Calculated properties

PBEsol on HSE06 geometries run on alpha-Al2O3 (R-3c), Ni on Al's site, charge -2, spin 1/2, about C1 symmetry, nucleus: Ni with 4 O at 1.97 to 2.24 Å, part of the defect and with the most spin (remark: not checked against measurements) finished: eQV_zz/h for ⁶¹Ni = 76.8 MHz
HSE06 on r2SCAN geometries run on amorphous In-Zn oxide (In:Zn = 1:2), Zn atom (bonded to 5 O; to 4 O without the defect; 2.63 Å from the defect) at an O vacancy holding two H (charge 0; as two H on metals; the missing O was bonded to 2 In and 2 Zn; nearest metals Zn at 1.9 Å, In at 2.4 Å, Zn at 2.6 Å, In at 2.8 Å and Zn at 3.0 Å) (remark: such values missed their lab check; a learned potential made the glass) finished: ⁶⁷Zn quadrupolar coupling constant C_Q = -25.9 MHz
HSE06 run on rutile O2Ti, Mn_{Ti}, total magnetization (μB): 4 for q = +1, 3 for q = 0 (remark: the same atoms are lower as another defect; depends on the cell's size; such barriers missed their lab check, and real ones can be far lower) finished: electron capture barrier Eb (classical, CCD, initial charge state q = +1) = 1.30 eV
RPBE//r2SCAN+rVV10 run on α-cristobalite SiO2(101) with 4.9 F per nm², ligand transfer F* + HCOOH → HCOO* + HF, which hands HCOO to a top Si atom (originally bonded to 3 O and 1 F), 1.63 nm² cell (remark: r2SCAN+rVV10 missed its lab check on barriers) finished: activation energy from the adsorbed state = 0.96 eV, transition-state energy vs. reactants at infinite separation = 1.02 eV, activation energy of the reverse reaction, measured from the adsorbed products = 0.41 eV, overall barrier height with desorption, max(Ej − Ei) for state j after state i = 1.02 eV
LDA run on perovskite BaZrO3 with 2 Sn for Zr in 8 formula units, one quasi-random cell, stress-free, space group Cmcm, pseudocubic axes a ≤ b ≤ c (remark: not checked against measurements) finished: a-axis lattice constant = 4.129 Å, cell parameter along the b axis = 4.129 Å, lattice parameter c = 4.134 Å, volume per formula unit = 70.50 Å3, average bond angle at the anions bridging octahedra = 172.2 deg, maximum absolute deviation of the lattice angles α, β, γ from 90° = 0.1 deg
rev-vdW-DF2 run on β-Si3N4(0001) with 6.0 NH2 and 6.0 NH per nm², band of the rock of CH3 bonded to C (mixed with the skeletal bend at Mo bonded to four N; the 4th highest in wavenumber of 4 such; one mode per cell) at the reacting site after the step N-H* + Mo(NtBu)2(NMe2)2 → N-Mo(NtBu)2(NMe2)* + HNMe2, 1.5 nm² cell (remark: not checked against measurements; the product may have lower forms; less sure, as it couples to atoms that were held) finished: surface-normal component of the infrared intensity per cell = 0.0 km/mol
PBEsol ΔSCF on r2SCAN+rVV10 geometries run on pristine Cu(111), surface Cu atom (bonded to 9 Cu, and to C of the adsorbate; 0.1 Å above the adsorbate-free surface's top heavy atom; one of 5 alike) beside the adsorbed product of the step ZnEt* → Zn* + Et* (earlier: ZnEt2 dissociates at its bond to Et), surface concentration Γ = 1.14 nm⁻² (remark: its lab check passed, but had no case like this; the product may have lower forms) finished: EB(Cu 2p3/2) (EF = 0, calibrated to one experimental line) = 932.66 eV, Cu 2p3/2 core-level shift with respect to the substrate line = -0.15 eV
HSE06 on r2SCAN+rVV10 geometries run on polar orthorhombic (Pca21) ZrO2 with Pr on 6.25% of the cation sites and compensating vacancies on 1.56% of the O sites, cell relaxed to zero stress, single Zr30Pr2O63 SQS, lowest-energy polarization inversion path found with no imposed uniformity, 32 f.u. (remark: 4f levels left out) finished: calculated energy band gap (at the transition state) = 5.10 eV
RPBE//rev-vdW-DF2 run on the reaction Cu(P(CH3)3)(Cp)* → Cu(Cp)* + P(CH3)3* on Al/Cu-terminated θ-CuAl2(101) finished: ETS − E(gas-phase reactant) = 0.24 eV
TASK on r2SCAN geometries run on InGaZnO4 (R3m) with Sn on 4% of the Zn sites (4.9×10²⁰ cm⁻³), crystal with Ga and Zn in separate layers, periodic array of neutral dopants, at the undoped r2SCAN lattice, no spin-orbit coupling (remark: not checked against measurements) finished: free-electron count per dopant = 2
r2SCAN run on VC (Fm-3m), cleavage on the (110) plane, cut between atomic planes 1.47 Å apart, with V and C outermost on both sides (remark: r2SCAN probably overstates the clean faces' magnetism) finished: max. atomic magnetic moment (rigid opening displacement δ = 0.8 Å) = 0.53 μB, max. atomic magnetic moment (rigid opening displacement δ = 1.05 Å) = 0.71 μB, max. atomic magnetic moment (rigid opening displacement δ = 1.4 Å) = 0.92 μB, max. atomic magnetic moment (rigid opening displacement δ = 1.9 Å) = 1.00 μB, max. atomic magnetic moment (rigid opening displacement δ = 2.6 Å) = 1.03 μB, max. atomic magnetic moment (rigid opening displacement δ = 3.6 Å) = 1.03 μB
HISS run on cubic O3Y2, Cu_{Y}, Y site with 6 O ligands, mean bond length 2.28 Å, net spin moment 2 μB when the charge is +2 and 1 μB when it is +1 (remark: the same atoms are lower as another defect; the host itself traps this carrier about as well; this method missed its lab check) finished: (2+/+) charge transition level above the VBM = 0.98 eV, (2+/+) charge transition level below the CBM = 5.44 eV